We ran r2SCAN+rVV10 on the reaction Ru(PhEt)(Et-chd·H)* + H2 → RuH(PhEt)(Et-chd·H)* + H* (with that H on an atom that held the fragment) on methylated amorphous SiO2 (a model of SiOCH), with 2.8 Si-CH3 and 1.4 OH per nm², carrying the product of O-H* + Ru(PhEt)(Et-chd) → O-Ru(PhEt)(Et-chd·H)* (A = 1.45 nm² per cell) (remark: one patch of a glass that a learned potential made; the slab may have a lower form) and found that its Bader charge of the reacting O atom at the transition state is -1.57 e and its Bader charge of the reacting Ru atom at the transition state is 0.88 e.

We ran r2SCAN+rVV10 on tetragonal (P42/nmc) Hf0.5Zr0.5O2 with Sn on 6.25% of the cation sites and uncompensated vacancies on 1.56% of the O sites (stress-free, one quasi-random Hf15Zr15Sn2O63 cell) (remark: not checked against measurements) and found that its Hill bulk modulus is 171 GPa and its Hill shear modulus is 58 GPa.

We ran HSE06 hybrid DFT on Ta2Si (No. 140) (remark: not checked against measurements) and found that its Fermi surface area summed over both spins is 18.5 Å⁻², its mean Fermi velocity is 5.43 ×10⁵ m/s and its density of states at the Fermi level is 0.382 states/(eV atom).

When a Ga atom (neighbours O at 1.85, 1.87, 1.96 and 2.06 Å; H at 1.67 Å; nearest metal Zn at 2.82 Å; 1.67 Å from the defect) at interstitial H (charge -1; as H on metal; nearest metals Ga at 1.7 Å, Ga at 1.8 Å, Ga at 2.5 Å, In at 2.8 Å and Ga at 3.2 Å) in a-InGaZnO4 (cooling rate 270 K/ps) is calculated with r2SCAN meta-GGA (remark: not checked against measurements; a learned potential made the glass; usually not the lowest form at this charge; includes a lasting rearrangement of the glass; without the cell's charged background, about 0.2 eV higher per unit of positive charge; with the core hole its sign may differ), the initial-state Ga 1s binding-energy shift (relative to its element's mean in the defect-free film) is -0.41 eV and the initial-state Ga 1s binding-energy shift (relative to the same atom without the defect) is -0.14 eV.

When single Zn atom on freestanding graphene with a divacancy whose 4 edge carbons each bind a single H is calculated with rev-vdW-DF2 on r2SCAN+rVV10 geometries (remark: not checked against measurements), the barrier to pass through the sheet from where it lands is 2.88 eV.

We ran harmonic transition-state theory on rev-vdW-DF2 on the dissociation of adsorbed MoCl5 into adsorbed MoCl4 and Cl on Cl-precovered Mo(110) (8.0 Cl atoms per nm²) (in-plane cell area 1.12 nm²) (remark: this method missed its lab check on clean surfaces' barriers; the layer rearranges into a higher form than its reference, and a lower one may exist; an adsorbed state may be short-lived; the barrier may be too high, as the path starts above the reactants' lowest state; the barrier may be too low, as DFT didn't follow the whole path) and found that its log10 of the forward rate constant in s⁻¹ (200 °C) is 6.6, its log10 of the forward rate constant in s⁻¹ (300 °C) is 7.6, its log10 of the forward rate constant in s⁻¹ (400 °C) is 8.3 and its log10 of the backward rate constant in s⁻¹ (300 °C, per site at unit coverages) is 5.5.

We ran r2SCAN meta-GGA on a boron–arsenic divacancy in zinc-blende BAs (charge-state-specific ground-state geometry) (remark: not checked against measurements) and found that its relaxation volume (charge 0) is -4.0 Å³, its slope of the formation energy with tensile biaxial strain in the (001) plane (charge 0) is 54 meV/%, its slope of the formation energy with tensile strain under uniaxial stress along [110] (charge 0, minimum over orientations) is 3 meV/% and its slope of the formation energy with tensile strain under uniaxial stress along [110] (charge 0, maximum over orientations) is 51 meV/%.

We ran HSE06-D3(BJ)//r2SCAN+rVV10 with a CCSD(T) cluster correction on the etch step (*N)2(*NH)TiF + HF(g) + H2O(g) → (*N)2TiF2···*NH2 + H2O(g) (HF adding across the Ti-N back bond (to *NH), with H2O as the proton's relay; Ti in place of the reacting Si atom) on NH2/NH-terminated β-Si3N4(0001) (6.0 NH2/nm², 6.0 NH/nm²) (simulation cell of 1.50 nm²) (remark: r2SCAN+rVV10 missed its lab check on barriers; a lower path may exist) and found that its activation barrier (from the adsorbed state) is 0.93 eV, its transition-state energy (relative to the separated reactants) is -0.24 eV and its reverse barrier (from the adsorbed products) is 0.98 eV.

When the reaction In(acac)* + 2 F* → In vacancy + InF2(acac)(g) at a top In atom (originally bonded to 3 O and 3 F) on In2O3(111) (bixbyite, Ia-3, fluorinated surface, 3.4 F/nm²) (surface area of 1.78 nm² per cell) is calculated with ωB97M-V//r2SCAN+rVV10 (remark: not checked against measurements; a state may be metastable), the desorption energy of the etch product is 6.10 eV.

We ran ωB97X-D3(BJ) on gaseous W(CO)(NO)⁻ (singlet, anion of: carbonyl(nitrosyl)tungsten) and found that its Hirshfeld charge on the W atom is -0.22 e, its Hirshfeld charge on the carbonyl ligand is -0.35 e and its Hirshfeld charge on the nitrosyl ligand is -0.43 e.

We ran scalar-relativistic r2SCAN on the isolated neutral Mg–Cu diatomic system (lowest-energy state found, ratio of the interatomic potential to the unscreened nuclear repulsion) (remark: not checked against measurements) and found that its screening function (0.15 Å apart) is 0.348, its screening function (0.2 Å apart) is 0.266, its screening function (0.25 Å apart) is 0.212, its screening function (0.3 Å apart) is 0.167, its screening function (0.35 Å apart) is 0.131 and its screening function (0.4 Å apart) is 0.104.

When dissociative electron attachment to gas-phase PO2Cl yielding O⁻ and POCl is calculated with PBE0-D3(BJ)//ωB97X-D3(BJ) (remark: not checked against measurements), the thermochemical threshold energy at 0 K is 3.46 eV.

When Y2BiO2 (No. 139) (r2SCAN-relaxed structure) is calculated with r2SCAN + spin-orbit coupling + Boltzmann transport with a constant mean free path (remark: the same calculation in r2SCAN missed its lab check; may not be converged; so anisotropic that a polycrystal's value can lie far from the mean; numerically unsure, as it hardly conducts in one direction), the ordinary weak-field Hall coefficient at 295 K (negative if electron-like) (field along a) is 10.0 ×10⁻¹⁰ m³/C, the ordinary weak-field Hall coefficient at 295 K (negative if electron-like) (field along c) is -0.122 ×10⁻¹⁰ m³/C and the ordinary weak-field Hall coefficient at 295 K (negative if electron-like) (averaged over directions) is 6.63 ×10⁻¹⁰ m³/C.

We ran r2SCAN meta-GGA on Sb on N's site in wurtzite GaN (P63mc) (in its lowest form at each charge) (remark: the spin is unsure; not checked against measurements) and found that its lowest principal value of the elastic dipole (positive if it expands the crystal) (charge +2, Fermi level at the valence band top) is 28.5 eV, its middle principal value of the elastic dipole (positive if it expands the crystal) (charge +2, Fermi level at the valence band top) is 28.5 eV and its highest principal value of the elastic dipole (positive if it expands the crystal) (charge +2, Fermi level at the valence band top) is 31.6 eV.

When Ni in place of one Co atom 3.8 Å below the Si-terminated CoSi2(111) surface is calculated with rev-vdW-DF2, the height of Ni above the clean surface's top atoms is -3.77 Å, the displacement of Ni from the lattice site is 0.01 Å, the distance from Ni to the nearest Si is 2.34 Å, the Bader charge of Ni is -1.06 e and the largest displacement of a host atom is 0.05 Å.

When the reaction Hf* + 4 F* + Hhfac(g) → Hf vacancy + HfF3(hfac)(g) + HF(g) at a top Hf atom (originally bonded to already come out onto the surface, 6.3 Å from its site, and has 6 F) on fluorinated monoclinic HfO2(-111), with 18.3 F per nm² (in a rebuilt form of the surface, 1.31 nm² cell) is calculated with rev-vdW-DF2//r2SCAN+rVV10 (remark: r2SCAN+rVV10 missed its lab check on which materials etch; the surface has many rebuilt forms, and lower ones may exist; the surface is metastable, as it has a lower form), the overall reaction energy per atom removed is 2.23 eV.

When the reaction Mo(CO)6 → Mo(CO)5* + CO at a full inhibitor layer of 1-octanethiol (bound by OctSH + OH* → C8H17S* + H2O; 4.5 per nm²) on amorphous Al2O3 film surface with an areal OH density of 7.2/nm² (1.11 nm² supercell, gas pressure 10 Pa) is calculated with transition-state theory on optB88-vdW//r2SCAN+rVV10 (remark: not checked against measurements; from a constrained structure, not a true saddle; one patch of a glass that a learned potential made; the final products' energy is unknown; the slab has a lower form; with estimated vibrations), the log10 of the net rate per site in s⁻¹, ignoring competing reactions (150 °C) is -50.0, the log10 of the net rate per site in s⁻¹, ignoring competing reactions (250 °C) is -40.5 and the log10 of the net rate per site in s⁻¹, ignoring competing reactions (350 °C) is -34.0.

When diffusion of S-site O via S vacancies in zinc-blende ZnS (No. 216) (path: the lowest for long-range travel, charge 0) is calculated with r2SCAN meta-GGA (remark: not checked against measurements), the migration barrier is 2.77 eV.

We ran one-shot HSE06 on r2SCAN+rVV10 orbitals and geometries on a freestanding (011)-oriented nonpolar Pbcn Hf0.5Zr0.5O2 thin film with a thickness of 3 cation layers (clean slab, Hf and Zr on alternating planes, indexed to a 4.9 × 5.7 × 5.2 Å bulk cell) (remark: not checked against measurements; it may have no barrier to the lower form; only metastable) and found that its surface energy (mean of both faces) is 1.73 J/m² and its energy relative to the bulk monoclinic (P21/c) phase is 1459.2 meV per cation.

We ran rev-vdW-DF2 on splitting of chemisorbed MoI3 into adsorbed MoI2 and an iodine adatom on Si-terminated MoSi2(112) with the tetragonal structure and found that its Mo-I distance in the transition state (breaking bond) is 3.39 Å, its magnitude of the transition state's imaginary frequency (rigid slab) is 20 cm-1, its net Bader charge on the adsorbate in the transition state is -0.81 e and its zero-point correction to the forward barrier is 0.00 eV.

When heavily doped Ge (Fd-3m) with B substituting for 1.56% of the host atoms (6.8×10²⁰ cm⁻³) (regularly spaced neutral dopants, constrained to the pristine r2SCAN cell, no SO coupling, CBM assigned to the L point) is calculated with LAK on r2SCAN geometries (remark: not checked against measurements), the number of free holes per dopant is 1.

When the aqueous cleavage of the Si-C bond of SiF3-CH3 (a cluster model of a low-k organosilicate) by water (1 further explicit water, in pure water, associative path) is calculated with PBE0-D3(BJ)/SMD//B3LYP-D4 (remark: this method missed its lab check; a lower path may exist), the Gibbs energy barrier at 25 °C (largest rise from the reactants or any minimum reached first) is 179.6 kJ/mol and the log10 of the Eyring rate per bond in s⁻¹ (25 °C, in pure water) is -18.7.

We ran HSE06 + Boltzmann transport with a constant mean free path on pyrite-type RhTe2 (r2SCAN-relaxed structure) (remark: not checked against measurements) and found that its transverse orbital magnetoresistance Δρ/ρ (averaged over three axes, with field times mean free path at 100 T nm) is 1.2 %, its transverse orbital magnetoresistance Δρ/ρ (averaged over three axes, with field times mean free path at 1000 T nm) is 40 %, its longitudinal orbital magnetoresistance Δρ/ρ (averaged over three axes, with field times mean free path at 100 T nm) is 0.69 % and its longitudinal orbital magnetoresistance Δρ/ρ (averaged over three axes, with field times mean free path at 1000 T nm) is 24 %.

We ran PBEsol on rescaled r2SCAN geometries on Cl trapped at a vacancy of Ta in TaC (Fm-3m) (Cl next to 5 Ta and 9 C, host C displaced off the lattice sites, including the vacancy's formation, Cl taken from Cl2 gas, removed Ta referred to the pure element) (remark: not checked against measurements) and found that its solution energy (without zero-point energy) is 7.01 eV and its solution energy (with zero-point energy from r2SCAN) is 7.05 eV.

When the gas-phase dissociative ionization e⁻ + CuCl(NMe3) → CuCl + NMe3⁺ + 2 e⁻ is calculated with PBE0-D3(BJ)//ωB97X-D3(BJ) (remark: not checked against measurements), the thermochemical threshold energy at 0 K is 9.42 eV.

When O_i in a supercell of amorphous Al2O3 between TaN(001) electrode slabs (located in the electrode at a distance of 2.9 Å from interface #1, areal concentration 8.0×10¹³ cm⁻²) is calculated with LAK (remark: one site in one model; the defect moves or rebonds away from this site; includes a wider rearrangement of the stack; another form of the defect shifts it differently; only its sign was checked against measurements), the shift of the electron barrier (positive if the effective work function rises) is 0.32 eV.

When the reaction Ru(PF3)5(g) + 15/2 H2(g) + 5 NH3(g) → Ru(s) + 5/2 N2(g) + 5 PH3(g) + 15 HF(g) is calculated with r2SCAN+rVV10//rev-vdW-DF2 (remark: this method missed its lab check, putting depositions too far uphill), the electronic reaction energy is 15.47 eV, the reaction free energy with each gas at 1 bar (200 °C) is 7.77 eV, the reaction free energy with each gas at 1 bar (300 °C) is 6.29 eV and the reaction free energy with each gas at 1 bar (400 °C) is 4.82 eV.

We ran transition-state theory on r2SCAN+rVV10 on Ta/Cu(100) (single adatom) (remark: this method missed its lab check on barriers; functionals disagree on its spin) and found that its rate per path of hopping in the easiest direction (25 °C) is 0.81 s⁻¹, its rate per path of hopping in the easiest direction (100 °C) is 260 s⁻¹, its rate per path of hopping in the easiest direction (250 °C) is 190000 s⁻¹ and its rate per path of hopping in the easiest direction (400 °C) is 7.2e+06 s⁻¹.

We ran optB88-vdW//rev-vdW-DF2 on CH2C(ads) on O-precovered Ir(111) with an O areal density of 3.9 × 10^14 cm⁻² (in-plane cell area 1.03 nm²) (remark: the same calculation in rev-vdW-DF2 missed its lab check on clean surfaces) and found that its formation energy (against CH4(g) and H2(g)) is 1.69 eV and its change in adsorption energy from the clean surface (positive if weaker) is 0.26 eV.

We ran r2SCAN+rVV10 on 3-hexyne adsorbed on amorphous Ta2O5 film surface with an areal OH density of 4.7/nm² (A = 1.27 nm² per cell) (remark: one patch of a glass that a learned potential made; the slab has a lower form) and found that its change in the cell's dipole moment on adsorption (positive if its positive end points outward) is -0.02 e Å, its zero-point correction to the adsorption energy is 0.04 eV and its harmonic entropy of adsorption (250 °C, 1 bar) is -171 J/(mol K).

When O on F's site in CaF2 (Fm-3m) (in its lowest form at each charge) is calculated with HSE06 hybrid DFT (remark: a doubtful state; not checked against measurements), the lowest principal value of the elastic dipole (positive if it expands the crystal) (charge +1, Fermi level at the valence band top) is 0.9 eV, the middle principal value of the elastic dipole (positive if it expands the crystal) (charge +1, Fermi level at the valence band top) is 4.1 eV and the highest principal value of the elastic dipole (positive if it expands the crystal) (charge +1, Fermi level at the valence band top) is 7.1 eV.

We ran ωB97X-D3(BJ) on the vapor-phase conversion of IrCl3 and Zn(C2H5)2 into Ir(C2H5)Cl2 and Zn(C2H5)Cl by exchange of ligands (remark: a species has a lower, rearranged form) and found that its reaction entropy at 298 K and 1 bar is -1.1 J/(mol K) and its zero-point contribution to the reaction enthalpy is 3.2 kJ/mol.